Simulation summary

[DFT-r2SCAN] LaRu4Sb12 [Im-3], (211) surface, ending in Sb over LaRu2 and, on the other side, ending in Sb over Sb and Sb: averaged surface energy E_surf = 1.14 J m⁻², mean surface stress (f_xx + f_yy)/2 (tension positive) = 0.4 N/m
[DFT-r2SCAN] orthorhombic Si11Yb8 [Imm2], (001) surface plane, terminated by 2 Yb over 2 Si and, on the other side, terminated by Yb over Yb and 2 Si: averaged surface energy E_surf = 0.77 J m⁻², mean surface stress (f_xx + f_yy)/2 (tension positive) = 0.8 N/m
[DFT-r2SCAN] tetragonal GdSn2Zn [P4/nmm], (001) surface plane, terminated by Gd over Sn and, on the other side, terminated by 2 Sn over Gd: averaged surface energy E_surf = 1.02 J m⁻², mean surface stress (f_xx + f_yy)/2 (tension positive) = -0.4 N/m
[DFT-r2SCAN] Heusler MgNi2In [Fm-3m], (100) surface, ending in 2 Ni over MgIn and, on the other side, ending in MgIn over 2 Ni: averaged surface energy E_surf = 1.79 J m⁻², mean surface stress (f_xx + f_yy)/2 (tension positive) = 1.4 N/m
[DFT-r2SCAN] NiPd4Al [Cmmm], (110) surface, ending in Pd over Al and, on the other side, ending in Pd over Ni: averaged surface energy E_surf = 1.83 J m⁻², mean surface stress (f_xx + f_yy)/2 (tension positive) = 1.4 N/m
[DFT-r2SCAN] triclinic O6OsSr3 [P-1], (010) surface plane, terminated by Sr over O and, on the other side, terminated by O over Sr: averaged surface energy E_surf = 1.01 J m⁻², mean surface stress (f_xx + f_yy)/2 (tension positive) = 1.4 N/m
[DFT-r2SCAN] monoclinic C2CoLa [Cc], (001) surface plane, terminated by La over C and, on the other side, terminated by Co over C: averaged surface energy E_surf = 2.05 J m⁻², mean surface stress (f_xx + f_yy)/2 (tension positive) = 1.0 N/m
[DFT-r2SCAN] tetragonal AsCuIn2S2 [I-4m2], (103) surface plane, terminated by a half layer of In over S and, on the other side, terminated by a half layer of In over Cu, In and S: averaged surface energy E_surf = 0.60 J m⁻², mean surface stress (f_xx + f_yy)/2 (tension positive) = 0.9 N/m
[DFT-r2SCAN] hexagonal Ag5Ba [P6/mmm], (10-10) surface plane, terminated by Ag over 2 Ag and, on the other side, terminated by BaAg over Ag: averaged surface energy E_surf = 0.69 J m⁻², mean surface stress (f_xx + f_yy)/2 (tension positive) = 0.9 N/m
[DFT-r2SCAN] cubic Mg23Sr6 [Fm-3m], (110) surface plane, terminated by a half layer of Mg over 2 Sr and, on the other side, terminated by a half layer of Mg over Sr2Mg11: averaged surface energy E_surf = 0.69 J m⁻², mean surface stress (f_xx + f_yy)/2 (tension positive) = 0.4 N/m
[DFT-r2SCAN] tetragonal Al8Mn4Pr [I4/mmm], (100) surface plane, terminated by PrAl4 over Al and, on the other side, terminated by Al over Al and 4 Mn: averaged surface energy E_surf = 1.45 J m⁻², mean surface stress (f_xx + f_yy)/2 (tension positive) = 0.4 N/m
[DFT-r2SCAN] tetragonal NbZnZr2 [P4/mmm], (100) surface plane, terminated by 2 Zr over NbZn and, on the other side, terminated by NbZn over 2 Zr: averaged surface energy E_surf = 1.90 J m⁻², mean surface stress (f_xx + f_yy)/2 (tension positive) = 1.4 N/m
[DFT-r2SCAN] trigonal InMg2Sc3 [P-3m1], (0001) surface plane, terminated by Sc over In and, on the other side, terminated by Mg over Sc: averaged surface energy E_surf = 1.28 J m⁻², mean surface stress (f_xx + f_yy)/2 (tension positive) = 0.5 N/m
[DFT-r2SCAN] CuMnO3F [Imma], (011) surface, ending in 2 O over Mn and, on the other side, ending in F over O: averaged surface energy E_surf = 1.11 J m⁻², mean surface stress (f_xx + f_yy)/2 (tension positive) = 1.7 N/m
[DFT-r2SCAN] orthorhombic EuGa3Pd [Cmcm], (001) surface plane, terminated by EuPdGa over 2 Ga and, on the other side, terminated by 2 Ga over EuPdGa: averaged surface energy E_surf = 1.19 J m⁻², mean surface stress (f_xx + f_yy)/2 (tension positive) = 0.4 N/m
[DFT-r2SCAN] tetragonal Ga4Pr9 [I4/m], (100) surface plane, terminated by Pr over Pr and PrGa and, on the other side, terminated by Pr over PrGa: averaged surface energy E_surf = 0.95 J m⁻², mean surface stress (f_xx + f_yy)/2 (tension positive) = 0.9 N/m
[DFT-r2SCAN] CoMn4O8 [C2/m], (110) surface, ending in O over O and CoMn2 and, on the other side, ending in 2 O over 2 Mn: averaged surface energy E_surf = 1.31 J m⁻², mean surface stress (f_xx + f_yy)/2 (tension positive) = 1.9 N/m
[DFT-r2SCAN] cubic Al10V [Fd-3m], (111) surface plane, terminated by 3 Al over VAl3 and, on the other side, terminated by 3 Al over 3 Al and 6 Al: averaged surface energy E_surf = 1.07 J m⁻², mean surface stress (f_xx + f_yy)/2 (tension positive) = 2.2 N/m
[DFT-r2SCAN] hexagonal HgSnSr [P63mc], (10-12) surface plane, terminated by Hg over Sn and 2 Sr and, on the other side, terminated by Sn over Hg and 2 Sr: averaged surface energy E_surf = 0.61 J m⁻², mean surface stress (f_xx + f_yy)/2 (tension positive) = 0.5 N/m
[r²SCAN+rVV10] triclinic C14H16N2O8Zn [P-1], (010) surface plane, terminated by a half layer of H over O and, on the other side, terminated by O over 2 H, a half layer of H, O and CH: averaged surface energy E_surf = 0.27 J m⁻², mean surface stress (f_xx + f_yy)/2 (tension positive) = 0.2 N/m
[DFT-r2SCAN] cubic strontium magnesium tungstate, (100) surface plane, terminated by Sr2O2 over MgWO4 and, on the other side, terminated by MgWO4 over Sr2O2: averaged surface energy E_surf = 1.32 J m⁻², occupied surface-state energy relative to the VBM = 0.83 eV, mean surface stress (f_xx + f_yy)/2 (tension positive) = 1.9 N/m
[DFT-r2SCAN] Bi2(CO3)3 [I213], (110) surface, ending in half a plane of CO over O: averaged surface energy E_surf = 0.38 J m⁻², occupied surface-state energy relative to the VBM = 0.13 eV, offset of the empty surface band minimum below the bulk CBM = 0.12 eV, mean surface stress (f_xx + f_yy)/2 (tension positive) = -0.1 N/m
[DFT-r2SCAN] orthorhombic C2SiTi4 [Cmcm], (001) surface plane, terminated by TiSi over Ti and, on the other side, terminated by Ti over C: averaged surface energy E_surf = 2.31 J m⁻², mean surface stress (f_xx + f_yy)/2 (tension positive) = 2.3 N/m
[DFT-r2SCAN] CaZn3(CO3)4 [R32], (11-23) surface, ending in O over 2 O and C and, on the other side, ending in O over 2 O, O and Ca: averaged surface energy E_surf = 0.62 J m⁻², occupied surface-state energy relative to the VBM = 0.29 eV, offset of the empty surface band minimum below the bulk CBM = 0.59 eV, mean surface stress (f_xx + f_yy)/2 (tension positive) = 1.2 N/m
[DFT-r2SCAN] TaMo2B2 [P4/mbm], (110) surface, ending in Mo over 2 Ta and, on the other side, ending in B over Mo2B2: averaged surface energy E_surf = 3.09 J m⁻², mean surface stress (f_xx + f_yy)/2 (tension positive) = 4.5 N/m
[DFT-r2SCAN] tetragonal In5LaZn [P4/mmm], (001) surface plane, terminated by 2 In over Zn and, on the other side, terminated by LaIn over 2 In: averaged surface energy E_surf = 0.73 J m⁻², mean surface stress (f_xx + f_yy)/2 (tension positive) = 1.4 N/m
[DFT-r2SCAN] cubic GaNi2O4 [Fd-3m], (100) surface plane, terminated by a half layer of Ga over Ni2O4: averaged surface energy E_surf = 1.29 J m⁻², mean surface stress (f_xx + f_yy)/2 (tension positive) = 0.3 N/m
[DFT-r2SCAN] cubic Al20PrV2 [Fd-3m], (100) surface plane, terminated by 4 Al over Al and, on the other side, terminated by 2 Al over PrAl4: averaged surface energy E_surf = 1.17 J m⁻², mean surface stress (f_xx + f_yy)/2 (tension positive) = 2.5 N/m
[DFT-r2SCAN] CsCl-type HfRh, (100) surface plane, terminated by Rh over Hf and, on the other side, terminated by Hf over Rh: averaged surface energy E_surf = 2.33 J m⁻², mean surface stress (f_xx + f_yy)/2 (tension positive) = 1.0 N/m
[r²SCAN+rVV10] tetragonal AgCd2InS4 [I-42m], (110) surface plane, terminated by Cd2S2 over AgInS2 and, on the other side, terminated by AgInS2 over Cd2S2: averaged surface energy E_surf = 0.58 J m⁻², mean surface stress (f_xx + f_yy)/2 (tension positive) = 0.3 N/m
[DFT-r2SCAN] Zr5FeSb3 [P63/mcm], (0001) surface, ending in ZrFe (out of Zr2Fe) over Zr3Sb3 and, on the other side, ending in Zr (out of Zr2Fe) over Zr3Sb3, Zr2Fe and Zr3Sb3: averaged surface energy E_surf = 1.43 J m⁻², mean surface stress (f_xx + f_yy)/2 (tension positive) = 2.0 N/m
[DFT-r2SCAN] hexagonal Fe6GaMn [P-6m2], (10-11) surface plane, terminated by 2 Fe over 2 Fe and FeGa and, on the other side, terminated by MnFe over FeGa: averaged surface energy E_surf = 2.16 J m⁻², mean surface stress (f_xx + f_yy)/2 (tension positive) = 0.9 N/m